formula  symmetry  functional  reflectance (λ = 450 nm) [%]  reflectance (λ = 550 nm) [%]  reflectance (λ = 633 nm) [%]  reflectance (λ = 650 nm) [%]
Y3PdIn3Ge2  P-62m  r2SCAN  56  48  51  51
tetragonal GaZn2Sc2  P4/mbm  r2SCAN  52  51  51  54
Ni2PdSn4  R-3m  r2SCAN  61  58  56  57
tetragonal Mn8N  I4/mmm  r2SCAN  38  43  42  43
tetragonal GaPd5As  P4/mmm  r2SCAN  60  67  67  66
tetragonal NdS2  P4/nmm  r2SCAN  13  32  53  56
hexagonal Ti2ZrHf6  P6/mmm  r2SCAN  55  58  55  55
cubic RuNiHfSc  F-43m  r2SCAN  40  41  44  45
orthorhombic Ga5AgCa2  Cmcm  r2SCAN  62  59  62  62
tetragonal ZnPtMg2  I-4m2  r2SCAN  56  63  65  65
rhombohedral Pt2NiSc4  R-3m  r2SCAN  33  36  54  55
Sr2CuAu4Ge3  P-4m2  r2SCAN  58  55  53  53
monoclinic AuIrSr6  C2/m  r2SCAN+rVV10  47  55  57  57
hexagonal Au6Ag2Si  P-62m  r2SCAN  57  71  75  76
monoclinic Ni8GeAs2  C2/m  r2SCAN  45  54  57  58
cubic AlMoVTi  F-43m  r2SCAN  54  51  54  55
hexagonal InPdTm  P-62m  r2SCAN  50  46  51  52
orthorhombic GaAu2Cu2  Cmc21  r2SCAN  60  64  67  68
hexagonal BiPtLa  P63mc  r2SCAN+rVV10  42  52  57  57
Ba2Pt4AgIn3  P-4m2  r2SCAN  44  51  58  60
tetragonal NiY2N2  I4/mmm  r2SCAN  26  25  28  31
tetragonal ScGeTe  P4/nmm  r2SCAN  45  41  40  41
tetragonal Ga2ZnCuY  I-4m2  r2SCAN  46  47  49  49
cubic Be22Mo  Fd-3m  r2SCAN  49  59  59  58
orthorhombic Al4CuRhSc2  Amm2  r2SCAN  46  54  55  56
tetragonal RhNi3Ca2Ge4  P-4m2  r2SCAN  47  56  61  62
AlTa4C3 MAX phase  -  r2SCAN  42  47  56  57
tetragonal PtRh3Ca2Ge4  P-4m2  r2SCAN  46  52  65  66
La4PdTe3  Cmmm  r2SCAN+rVV10  25  27  20  19
CsCl-type RuPu  Pm-3m  r2SCAN  55  54  56  58
tetragonal Zn9AuRh2  P4/mmm  r2SCAN  52  58  64  67
trigonal NbSrTeO6  P-31c  r2SCAN  7  24  33  32